DFT results

| compound | symmetry | system | method | remark | result |
|---|---|---|---|---|---|
| Ir4CoAl5 | P4/mmm, no. 123 | (110) surface plane, d_slab = 4.2 Å | r2SCAN | - | mean density of states in a window of roughly ±0.2 eV centred on E_F 0.537 states/eV per atom; degree of spin polarisation around E_F -0.21 %; highest spin magnetic moment among all atomic sites 1.594 Bohr magnetons |
| TeSe | P212121 | (010) surface, 16.4 Å film | PBEsol+D3(BJ) | doubtful | mean density of states in a window of roughly ±0.2 eV centred on E_F 0.326 states/eV per atom |